- hexagonal ScHfN (P-6m2), under 10 GPa: OFR2 average DOS within approximately ±0.2 eV of the Fermi level 0.343 states/eV per atom
- tetragonal Sc3Cu2Li (P4/mmm), lattice fixed to that of Sc3Cu2Zn: HSE06 hybrid DFT average DOS within approximately ±0.2 eV of the Fermi level 0.573 states/eV per atom, Hill shear modulus 31.48 GPa, E_VRH 81.97 GPa, single-crystal elastic constant C11 113.0 GPa, single-crystal elastic constant C12 61.62 GPa, single-crystal elastic constant C13 51.86 GPa
- rhombohedral Ca2Ni3As (R-3m), sheared by +3.6% between the [0001] and [11-20] axes: optB88-vdW average DOS within approximately ±0.2 eV of the Fermi level 0.567 states/eV per atom
- Sc5Ag4Sn (P4/mmm): OFR2 (remark: doubtful: the average over energy may be far from the value at the Fermi level itself, and can even change the other way) average DOS within approximately ±0.2 eV of the Fermi level 0.825 states/eV per atom
- orthorhombic Y3Ir (Cmcm), under 6 GPa: GGA-PBEsol average DOS within approximately ±0.2 eV of the Fermi level 1.088 states/eV per atom
- VCrMnGe (F-43m): SCAN (remark: doubtful) average DOS within approximately ±0.2 eV of the Fermi level 0.552 states/eV per atom, average band velocity magnitude at EF 2.474 10⁵ m/s, near-EF spin polarization -99.79 %, maximum local spin moment 1.767 μ_B
- tetragonal V3Mo4 (I4/mmm): optB88-vdW average DOS within approximately ±0.2 eV of the Fermi level 0.629 states/eV per atom
- orthorhombic Nb4Ga3Al (Pmm2): r2SCAN+SOC average DOS within approximately ±0.2 eV of the Fermi level 0.259 states/eV per atom
- TaMo3 (Immm): HSE06 hybrid DFT average DOS within approximately ±0.2 eV of the Fermi level 0.347 states/eV per atom
- tetragonal V5Sb4 (I4/m): mBEEF average DOS within approximately ±0.2 eV of the Fermi level 0.663 states/eV per atom
- tetragonal V7Zn (I4/mmm): r2SCAN meta-GGA average DOS within approximately ±0.2 eV of the Fermi level 1.319 states/eV per atom, Hill shear modulus 38.36 GPa, E_VRH 107.5 GPa, single-crystal elastic constant C11 246.5 GPa, single-crystal elastic constant C12 146.9 GPa, single-crystal elastic constant C13 151.6 GPa
- MoCrGaC (P-3m1): GGA-PBEsol average DOS within approximately ±0.2 eV of the Fermi level 0.761 states/eV per atom
- tetragonal SrMgAg5 (I-4m2), -1% equibiaxial strain in (001): GGA-PBEsol average DOS within approximately ±0.2 eV of the Fermi level 0.402 states/eV per atom, strain-induced change in total energy 1.707 meV per atom, average in-plane stress (σxx + σyy)/2 (tensile > 0) -1.410 GPa
- tetragonal Sc5Ag4In (P4/mmm), +2.25% equibiaxial strain in (001): r2SCAN meta-GGA average DOS within approximately ±0.2 eV of the Fermi level 0.754 states/eV per atom, strain-induced change in total energy 5.715 meV per atom, average in-plane stress (σxx + σyy)/2 (tensile > 0) 2.080 GPa
- Fe2Co2Al3Si (P4/mmm), -1% uniaxial strain along [001]: r2SCAN meta-GGA average DOS within approximately ±0.2 eV of the Fermi level 0.605 states/eV per atom, near-EF spin polarization -46.73 %, maximum local spin moment 0.488 μ_B
- orthorhombic Zn7Cu (Fmmm): r2SCAN meta-GGA (remark: doubtful: the k-mesh, or the interpolation on it, may be too coarse) average DOS within approximately ±0.2 eV of the Fermi level 0.288 states/eV per atom
- trigonal Nb4Mo3Ni2 (P-3m1), -0.75% uniaxial deformation along [1-100]: GGA-PBEsol average DOS within approximately ±0.2 eV of the Fermi level 1.095 states/eV per atom, strain-induced change in total energy 0.408 meV per atom, uniaxial stress (tension positive) -1.264 GPa
- cubic Ba2RuHgO6 (Fm-3m): LAK average DOS within approximately ±0.2 eV of the Fermi level 0.578 states/eV per atom, near-EF spin polarization 97.95 %, maximum local spin moment 1.566 μ_B
- tetragonal Nb3Fe2Cu (P4/mmm), lattice fixed to that of Hf3Fe2Cu: DFT-LDA average DOS within approximately ±0.2 eV of the Fermi level 1.150 states/eV per atom, near-EF spin polarization 33.53 %, maximum local spin moment 1.060 μ_B
- orthorhombic NbMoTe4 (Amm2), +0.8% uniaxial deformation along [100]: rev-vdW-DF2 average DOS within approximately ±0.2 eV of the Fermi level 0.608 states/eV per atom, strain-induced change in total energy 0.467 meV per atom, uniaxial stress (tension positive) 0.799 GPa
- rhombohedral Al5PAs4 (R-3m), +3.6% [0001] uniaxial strain, lateral dimensions fixed: GGA-PBEsol average DOS within approximately ±0.2 eV of the Fermi level 0.361 states/eV per atom, strain-induced change in total energy 8.689 meV per atom, uniaxial stress (tension positive) 4.390 GPa
- eta2-AlCu (C2/m), +2.25% equibiaxial strain in (001): DFT-LDA average DOS within approximately ±0.2 eV of the Fermi level 0.215 states/eV per atom
- Sc3Sn (Pm-3m): r2SCAN meta-GGA average DOS within approximately ±0.2 eV of the Fermi level 2.036 states/eV per atom, average band velocity magnitude at EF 1.929 10⁵ m/s
- cubic VReFe4 (F-43m), +2% (001) biaxial strain, out-of-plane dimension fixed: DFT-LDA average DOS within approximately ±0.2 eV of the Fermi level 1.356 states/eV per atom, near-EF spin polarization 27.10 %, maximum local spin moment 0.910 μ_B, magnetocrystalline anisotropy energy (MAE, easy axis positive) -0.003 meV per atom, MAE per unit volume (positive for easy-axis anisotropy) -0.035 MJ/m³, orbital moment of the most magnetic element 0.027 μ_B